Calculated properties

Calculations on ordered Al0.625In0.25Ga0.125Sb0.5As0.5 [P1, #1] with PBEsol+D3(BJ) (remark: doubtful: it includes the strain energy of another functional's geometry) yield a ΔE_mix vs. Cm Al5Ga3Sb4As4 and Cm Al5In3Sb4As4 of 2.967 meV per atom.